DFT results

At the r²SCAN level, PdIrGe<sub>2</sub> (Pmc2<sub>1</sub>) shows a length of lattice vector a of 3.636 Å, a unit-cell parameter b of 6.265 Å, a length of lattice vector c of 5.576 Å, a density of 11.61 g/cm^3, a mean NN distance of 2.473 Å and a shortest interatomic distance d<sub>min</sub> of 2.468 Å. According to LDA, Si substituting for C (site 2 of 2) in TiMoCN (P3m1) (1 in 8) (remark: doubtful: it includes the strain energy of another functional's geometry) has an energy of substitution of 2.25 eV.